Simulation summary

amorphous indium gallium zinc oxide with an atomic ratio of In:Ga:Zn = 2:3:1, metal atom (of those within 4 Å) whose 1s level changes most at an O vacancy (charge +2) by HSE06 on r2SCAN geometries (remark: such values missed their lab check; a learned potential made the glass; some sites include a lasting rearrangement of the glass) -> maximum absolute ⁷¹Ga quadrupolar coupling constant C_Q among 18 sites where that atom is Ga 67.4 MHz, 1σ width of the distribution of ⁷¹Ga quadrupolar coupling magnitudes C_Q over 18 sites where that atom is gallium 16.2 MHz